First-principles data

formula, space group, system, method, remark, result
PbSi3C2Ge2, P3m1, -, DFT-LDA, -, DOS within ~0.2 eV of EF 0.179 states/eV per atom
orthorhombic W3GeSi5, #44, -, WC, doubtful, DOS within ~0.2 eV of EF 0.105 states/eV per atom
alpha-MoSi2, I4/mmm, -, DFT (PBEsol), -, DOS within ~0.2 eV of EF 0.088 states/eV per atom
rhombohedral ZrHf4C5, #166, -, DFT (PBE), -, DOS within ~0.2 eV of EF 0.142 states/eV per atom
orthorhombic ZrSiCSn, #25, -, DFT (PBE), -, DOS within ~0.2 eV of EF 0.698 states/eV per atom; mean carrier speed at the Fermi energy 3.580 10⁵ m/s
Mg2TlZn, F-43m, on the lattice of Mg2TlAl, DFT (PBEsol), -, DOS within ~0.2 eV of EF 0.463 states/eV per atom; mean carrier speed at the Fermi energy 11.97 10⁵ m/s
tetragonal copper(II) oxide, #131, -, MS2, -, DOS within ~0.2 eV of EF 0.542 states/eV per atom; mean carrier speed at the Fermi energy 3.052 10⁵ m/s
monoclinic Sn2MoS6, #12, -, rev-vdW-DF2, -, DOS within ~0.2 eV of EF 0.455 states/eV per atom; spin polarisation of the electronic states near the Fermi level 40.87 %; maximum local spin moment 0.515 μ_B
CsCl-type nickel monoaluminide, -, -, r2SCAN meta-GGA, -, DOS within ~0.2 eV of EF 0.406 states/eV per atom; mean carrier speed at the Fermi energy 7.100 10⁵ m/s
cubic yttrium monosulphide, #225, on the lattice of LaS, r2SCAN meta-GGA, -, DOS within ~0.2 eV of EF 0.574 states/eV per atom; mean carrier speed at the Fermi energy 7.212 10⁵ m/s
MnCoAgGe, F-43m, -, SCAN, -, DOS within ~0.2 eV of EF 0.397 states/eV per atom; mean carrier speed at the Fermi energy 5.384 10⁵ m/s; spin polarisation of the electronic states near the Fermi level -33.91 %; maximum local spin moment 3.866 μ_B
beta-CdAu, -, -, AM05, -, DOS within ~0.2 eV of EF 0.246 states/eV per atom; mean carrier speed at the Fermi energy 15.06 10⁵ m/s
orthorhombic TiHfGe2, #65, +2.25% biaxial strain in the (100) plane, PW91, -, DOS within ~0.2 eV of EF 0.470 states/eV per atom
Mn6InGaC2, P4/mmm, "+3% biaxial strain in the (001) plane, other dimensions held", TPSS, -, DOS within ~0.2 eV of EF 0.756 states/eV per atom; spin polarisation of the electronic states near the Fermi level -26.23 %; maximum local spin moment 2.896 μ_B
orthorhombic CuGeO2, #36, -1% biaxial strain in the (001) plane, PBE+D3, -, DOS within ~0.2 eV of EF 0.318 states/eV per atom
monoclinic NbMoCN, #6, on the lattice of TaNbCN, DFT (PBE), -, DOS within ~0.2 eV of EF 0.488 states/eV per atom